First-principles data

## TaFe₂Pt in P4/mmm
PET-OMat-S (machine-learned potential) results
K_0: 94 GPa

## Ir₃SiGe in P2/m, m/n superlattice, m = 1, n = 1
PET-OMat-S (machine-learned potential) results
K_0: 222 GPa

## Mo3MnInSnC2 in P3m1, 1 + 1 superlattice
PET-OMat-S (machine-learned potential) results
K_0: 128 GPa

## Y₃ZrIr₂Rh₂ in P4/mmm, m/n superlattice, m = 4, n = 4
PET-OMAD-S (machine-learned potential) results
K_0: 132 GPa

## CdPbZr₆ in P4/nmm, m/n superlattice, m = 2, n = 2
PET-MAD-S 1.6 (machine-learned potential) results
K_0: 86 GPa

## Zr2PdAuGa2 in P-6m2, 1 + 1 superlattice
DFT (PBEsol) results
K_0: 142 GPa

## SnPbMg2Se2Te2 in P3m1, 1 + 1 superlattice
PET-OMat-S (machine-learned potential) results
K_0: 27 GPa

## ordered BiSeI₀.₅Cl₀.₅ in P3m1, m/n superlattice, m = 2, n = 2
r2SCAN+D3(BJ) results
K_0: 23 GPa

## TiRhCu₄ in F4̄3m
DFT (r2SCAN) results
K_0: 185 GPa

## CaSi2 in I41/amd
DFT (PBEsol) results
K_0: 66 GPa

## HfFeZn₄ in F4̄3m
DFT (r2SCAN) results
K_0: 145 GPa

## Pt₃Rh₃Mg₄In₂ in P4/mmm, m/n superlattice, m = 1, n = 1
PET-OMat-S (machine-learned potential) results
K_0: 124 GPa

## NbIrSi in F4̄3m
hybrid DFT (HSE06) results
K_0: 228 GPa

## LaYMnRh₂ in Pmmn, m/n superlattice, m = 2, n = 2
PET-OMat-S (machine-learned potential) results
K_0: 80 GPa

## LiCoIrSi in P3m1, m/n superlattice, m = 3, n = 3
DFT (PBEsol) results
K_0: 217 GPa

## Zn2GaMg in C2/m
MACE-MPA-0 (machine-learned potential) results
K_0: 53 GPa

## LaCoGa₂Bi in P4/mmm
hybrid DFT (HSE06) results
K_0: 73 GPa

## NbRu₂Zn in P4/mmm
PET-MAD-S 1.6 (machine-learned potential) results
K_0: 204 GPa

## Au₂In₂Sb in P3̄m1
PET-MAD-S 1.6 (machine-learned potential) results
K_0: 67 GPa

## Na₂TiCrSe₄ in P2/m
MACE-MPA-0 (machine-learned potential) results
K_0: 44 GPa

## MoFe3Co in Cm
MACE-MPA-0 (machine-learned potential) results
K_0: 197 GPa

## CsLuTe₂ in R3̄m
PET-OMat-S+D3(BJ) (machine-learned potential) results
K_0: 30 GPa

## γ-TiAl in P4/mmm
BEEF-vdW results
K_0: 115 GPa
observed: TiAl (γ, P4/mmm): bulk modulus = 111 GPa

## Ba₄Cu₃Ag₃ in P2/m, m/n superlattice, m = 1, n = 1
PET-OMat-S (machine-learned potential) results
K_0: 25 GPa